DFT-r2SCAN run on thortveitite (O7Sc2Si2) [C2/m, monoclinic], point defect K_{Sc}, 1 out of 6 finished: unit-cell parameter a = 6.613 Å, lattice parameter b = 8.728 Å, unit cell dimension c = 4.708 Å, average nearest-neighbor distance at the 6-coordinate dopant site = 2.634 Å, per-atom volume change ΔV/V0 = 4.460 %
DFT-r2SCAN run on intermetallic TiCu4ZnAl2 [P4/mmm, tetragonal], point defect Li_{Zn}, 1 out of 4 finished: unit-cell parameter a = 4.209 Å, unit cell dimension c = 5.918 Å, average nearest-neighbor distance at the 12-coordinate dopant site = 2.700 Å, per-atom volume change ΔV/V0 = -0.343 %
DFT-r2SCAN run on Al3BNAs3 [P1] finished: unit-cell parameter a = 3.636 Å, lattice parameter b = 6.282 Å, unit cell dimension c = 6.397 Å, calculated density = 3.976 g cm⁻³, mean nearest-neighbour distance = 2.032 Å, avg. distance from As to its 3 NNs = 2.313 Å
DFT-r2SCAN run on Cl3La4NS3 [P63mc, hexagonal], point defect Si_{N}, 1 out of 4 finished: unit-cell parameter a = 9.550 Å, unit cell dimension c = 7.129 Å, average nearest-neighbor distance at the 4-coordinate dopant site = 2.702 Å, per-atom volume change ΔV/V0 = 3.438 %
DFT-r2SCAN run on intermetallic RuCu8Al3 [P3m1, trigonal], point defect Au_{Cu} (site 1 of 8), 3.12% Au doping finished: unit-cell parameter a = 4.123 Å, unit cell dimension c = 10.12 Å, average nearest-neighbor distance at the 14-coordinate dopant site = 2.761 Å, per-atom volume change ΔV/V0 = 1.172 %
DFT-PBEsol run on Sc3AlO6 [Cmc21] finished: unit-cell parameter a = 8.223 Å, lattice parameter b = 10.33 Å, unit cell dimension c = 5.053 Å
DFT-HSE06 run on LuVO4 (lutetium vanadium oxide) [C2/c, monoclinic], point defect Sb_{V}, 1 out of 4 finished: unit-cell parameter a = 5.026 Å, unit cell dimension c = 11.02 Å, average nearest-neighbor distance at the 4-coordinate dopant site = 1.871 Å, per-atom volume change ΔV/V0 = 2.027 %
DFT-r2SCAN run on intermetallic Sr2Au3Ga4Bi [P-4m2, tetragonal] finished: unit-cell parameter a = 4.539 Å, unit cell dimension c = 11.07 Å